Simulation summary

formula, symmetry, functional, ΔE_f [eV atom⁻¹]
C8H14MgN4O8, P21/c, r2SCAN+rVV10, -0.76